Computed values

Within PET-OMat-S (machine-learned potential), Hf2Ti6SiGe3 [C2] (remark: without LO-TO splitting) is found to have a highest Γ-point phonon frequency of 364 cm-1. germyl chloride [Cmc2₁] (at 1 GPa) was studied in GLLB-SC, where its calculated direct gap E_g,dir equals 7.789 eV. GeCl₃ [R-3] (at 1 GPa) was studied in rev-vdW-DF2, where its strong-absorption onset (α = 10 μm⁻¹) equals 3.331 eV, its R(589 nm) equals 12.18 %, its optical constant n at 589 nm equals 2.072, its extinction coefficient at 589 nm equals 0.000, its optical constant n at 193 nm equals 2.416 and its extinction coefficient at 193 nm equals 0.968. MgPtGa [I4mm] was studied in DFT (LDA), where its ΔH_f equals -0.6 eV/atom.